Calculated properties

formula, symmetry, theory, result
CaPdZn2, #62, DFT-r2SCAN, formation energy -0.53 eV/atom
YNi2SbO6, #146, r2SCAN+U, Y 4d orbital occupancy per atom 1.2; mean energy of the filled yttrium 4d states measured from the valence band edge -3.39 eV; Ni 3d orbital occupancy per atom 8.2; mean energy of the filled nickel 3d states measured from the valence band edge -2.54 eV; Sb 5s orbital occupancy per atom 0.7; mean energy of the filled antimony 5s states measured from the valence band edge -8.09 eV
YNi2Sn3, #139, DFT-r2SCAN, volume per atom 20.5 A^3/atom
PdP2S6, #5, r2SCAN+rVV10, elastic stiffness constant C11 101 GPa; elastic stiffness constant C12 27.2 GPa; elastic stiffness constant C13 5.3 GPa; elastic stiffness constant C22 101 GPa; elastic stiffness constant C23 5.7 GPa; elastic stiffness constant C33 34.0 GPa
Y8Te, P-62m, DFT-r2SCAN, formation energy -0.34 eV/atom
Ba3In2Sn4, #12, DFT-r2SCAN, mean Bader effective charge Q_B of Ba 1.23 e; mean Bader effective charge Q_B of In -0.10 e; mean Bader effective charge Q_B of Sn -0.87 e
Ba4Pt3Au, #25, DFT-r2SCAN, shortest Pt–Au bond length 2.92 Å; smallest platinum–platinum separation d_min 3.02 Å; shortest Ba–Pt bond length 3.21 Å
Fe3AuO, #63, DFT-r2SCAN, elastic shear modulus 57.0 GPa; Young's modulus 153 GPa; lateral contraction ratio ν 0.34; mass per unit volume 10.1 g cm⁻³; bulk modulus 160 GPa; universal anisotropy 0.51
Ce3ThPu2N6, C2/m, DFT-r2SCAN, magnetic moment per atom 0.00 μ_B/atom
Sn4SiSe6, Cc, r2SCAN+rVV10, electron band mass 1.40 m₀
Nb3Fe8Al, #156, DFT-r2SCAN, slope of ln(magnetic moment) vs. ln(volume) 1.41; bulk modulus 162 GPa
Sn4As3Se, Cmmm, r2SCAN+rVV10, wavelength at the reflectance minimum 470 nm; reflectivity at the bottom of the spectral dip 68 %